First-principles data

Task: estimate the HSE06 on r2SCAN geometries result for an In atom (neighbours O at 2.13, 2.17, 2.20, 2.33, 2.39, 2.46 and 2.57 Å; nearest metal Ga at 3.19 Å; 4.17 Å from the defect) at an O vacancy (charge +1; the missing O was bonded to 1 In, 1 Ga and 1 Zn; nearest metals Ga at 1.6 Å, In at 2.0 Å, Zn at 2.4 Å, Zn at 3.2 Å and Zn at 3.3 Å) in amorphous In-Ga-Zn oxide (In:Ga:Zn = 1:1:2) (remark: not checked against measurements; a learned potential made the glass; this method's Ga and In couplings were 30 to 70% too small in two measured radicals; the isotropic part lacks core polarization; this form is never the stable one in HSE06).
Answer: ¹¹⁵In isotropic hyperfine coupling constant 93.0 MHz, smallest-magnitude eigenvalue of the In-115 hyperfine matrix 92.0 MHz, intermediate-magnitude principal value of the ¹¹⁵In hyperfine tensor 92.0 MHz and largest-magnitude principal value of the ¹¹⁵In hyperfine tensor 95.0 MHz

Task: estimate the HSE06-D3//r2SCAN+rVV10 result for butanal adsorbed on dried amorphous SiO2, with strained, exposed Si and 1.4 free OH per nm² (coverage 0.69 per nm², intact) (remark: the same calculation in r2SCAN+rVV10 missed its lab check; one small patch, and a learned potential made the glass; the surface is metastable, as it has a lower form; at best metastable, as a reacted form is lower in r2SCAN+rVV10).
Answer: electronic adsorption energy ΔE_ads, exothermic negative -1.23 eV

Task: estimate the r2SCAN+rVV10 result for a free-standing (011) slab of nonpolar orthorhombic (Pbcn) HfO2 with 3 cation layers (indexed on a 4.9 × 5.7 × 5.2 Å cell, bare) (remark: not checked against measurements; the film left that phase as it relaxed, and what it became depends on the search).
Answer: average bond length d_avg in cation layer 1 from the surface (mean of both sides of the slab) 2.010 Å and average bond length d_avg in cation layer 2 from the surface (mean of both sides of the slab) 2.050 Å

Q: What does ωB97M-V/C-PCM//B3LYP-D4 give for the aqueous reaction with reactants CH3C(O)OOH and Si(OH)(GeH3)2(SiH3) and products CH3COOH and Si(OH)(GeH3)2(OSiH3) (undissociated molecules at 1 mol/L in pure water, no explicit solvent) (remark: checked against only a few measurements)?
A: The reaction Gibbs energy ΔrG at 25 °C is -522.7 kJ/mol.

Task: estimate the r2SCAN result for the O–vacancy complex in Pd (palladium) (space group Fm-3m) (O next to 3 Pd) (remark: run without spin, though r2SCAN would give the crystal moments).
Answer: energy quantum of the softest of the three localised oxygen vibrations with the host held fixed 46 meV, O vibrational energy ħω (middle of three modes, frozen host lattice) 51 meV and energy of the highest of the three local vibrational modes of O in a frozen host lattice 51 meV

Q: What does RPA+rSE@PBEsol//r2SCAN+rVV10 give for HF adsorbed on a bare anatase TiO2(101) slab (coverage 0.86 per nm², intact) (remark: not checked against measurements)?
A: The electronic adsorption energy ΔE_ads, exothermic negative is -0.79 eV.

Task: estimate the ωB97M(2)//PBE0-D3(BJ) result for the gas-phase reaction LaF3 → LaF2 + F (remark: not checked against measurements).
Answer: bond dissociation enthalpy at 298 K 639.8 kJ/mol

Q: What does LDA give for a bilayer of WSSe (S-W-Se from the bottom) on MoSSe (Se-Mo-S from the bottom) in AbA BaB stacking (sites lettered from the bottom, anions in capitals, strained to a common lattice) (remark: not checked against measurements)?
A: The interlayer spacing d (between the facing atomic planes) is 2.926 Å, the potential step (top vacuum minus bottom vacuum) is 22.5 mV, the rigid-layer shear mode frequency is 19.1 cm^-1 and the rigid-layer breathing mode frequency is 33.2 cm^-1.